Simulation summary

| crystal | symmetry | method | result |
|---|---|---|---|
| monoclinic Rb3PuBr6 | P21/c | r2SCAN+rVV10 | local magnetic moment on Pu 4.80 μ_B |
| PuCoGeH2 | Cmcm | r²SCAN | local magnetic moment on Pu 4.23 μ_B; local magnetic moment on Co 0.92 μ_B; local magnetic moment on Ge -0.10 μ_B |
| tetragonal CaNbRu | P4/nmm | r²SCAN | local magnetic moment on Ca 0.05 μ_B; local magnetic moment on Nb 0.07 μ_B; local magnetic moment on Ru 0.08 μ_B |
| cubic HfCrZn4 | F-43m | r²SCAN | local magnetic moment on Hf -0.45 μ_B; local magnetic moment on Cr 3.12 μ_B; local magnetic moment on Zn -0.07 μ_B |
| NiIr6Ga5 | Immm | r²SCAN | local magnetic moment on Ni 1.04 μ_B |
| triclinic Mn5O9F | P1 | r2SCAN+U+rVV10 | local magnetic moment on F 0.04 μ_B |
| monoclinic CsAgIrF6 | C2 | r²SCAN | local magnetic moment on Ir 0.51 μ_B |
| rhombohedral SrNi2Rh | R-3m | r²SCAN | local magnetic moment on Ni 0.31 μ_B; local magnetic moment on Rh 0.27 μ_B |
| RbTl2CrBr6 | R-3 | r2SCAN+U+rVV10 | local magnetic moment on Cr 2.90 μ_B |
| tetragonal MnFe2Ir | P4/mmm | r²SCAN | local magnetic moment on Mn -3.66 μ_B; local magnetic moment on Fe 2.79 μ_B; local magnetic moment on Ir 0.23 μ_B |
| trigonal CePaVO6 | P-31c | r²SCAN | local magnetic moment on Ce 0.76 μ_B; local magnetic moment on V 0.93 μ_B |
| Ni6IrCu | P4/mmm | r²SCAN | local magnetic moment on Ir 0.83 μ_B |
| triclinic NaGdP2S6 | P-1 | r²SCAN | local magnetic moment on Gd 6.99 μ_B |
| triclinic Cs2VI4Br2 | P-1 | r2SCAN+U+rVV10 | local magnetic moment on V 1.19 μ_B; local magnetic moment on Br -0.06 μ_B |
| tetragonal Ti2MnNiPt2Ga2 | P-4m2 | r²SCAN | local magnetic moment on Ni 0.43 μ_B |
| CrSnO2 | R-3m | r2SCAN+U | local magnetic moment on Cr 2.51 μ_B |
| tetragonal Rb2MnI2Br4 | I4/mmm | r2SCAN+U+rVV10 | local magnetic moment on Mn 3.87 μ_B; local magnetic moment on I -0.19 μ_B; local magnetic moment on Br -0.10 μ_B |
| triclinic C14H24Cu2O22 | P-1 | r2SCAN+rVV10 | local magnetic moment on Cu 0.71 μ_B |
| triclinic CaCuHg2F8 | P-1 | r2SCAN+U | local magnetic moment on Cu 0.79 μ_B |
| monoclinic Cs2CoTeO6 | C2/m | r2SCAN+U | local magnetic moment on Co 1.08 μ_B |
| orthorhombic NiMnPdS4 | Imma | r²SCAN | local magnetic moment on Ni -0.45 μ_B; local magnetic moment on Mn 2.99 μ_B; local magnetic moment on Pd -0.07 μ_B |
| cubic Mn3IrGe | P213 | r²SCAN | local magnetic moment on Ir 0.05 μ_B; local magnetic moment on Ge -0.05 μ_B |
| monoclinic Li2MnUSe4 | P2/m | r²SCAN | local magnetic moment on Mn 4.45 μ_B; local magnetic moment on U 2.05 μ_B |
| monoclinic C4H6CuO6 | P21/c | r2SCAN+rVV10 | local magnetic moment on Cu 0.72 μ_B |
| trigonal SrNpTaO6 | P-31c | r²SCAN | local magnetic moment on Np 1.81 μ_B; local magnetic moment on O -0.03 μ_B |
| cubic Nb3Co6Si2 | Im-3m | r²SCAN | local magnetic moment on Nb -0.11 μ_B; local magnetic moment on Co 0.60 μ_B |
| monoclinic Zr2Mn3Ge | C2/m | r²SCAN | local magnetic moment on Zr -0.45 μ_B |
| orthorhombic PbPuO4 | Pbcm | r²SCAN | local magnetic moment on Pu 1.86 μ_B |
| Ra2CdReO6 | Fm-3m | r²SCAN | local magnetic moment on Re 0.45 μ_B |
| monoclinic NaIn3Cr2Cl9 | C2/m | r2SCAN+U+rVV10 | local magnetic moment on Cr 3.10 μ_B |
| monoclinic Y2ZnMnO6 | P21/c | r2SCAN+U | local magnetic moment on Mn 2.62 μ_B |
| tetragonal HfCo2Ni | P4/mmm | r²SCAN | local magnetic moment on Hf -0.22 μ_B; local magnetic moment on Co 1.28 μ_B; local magnetic moment on Ni -0.04 μ_B |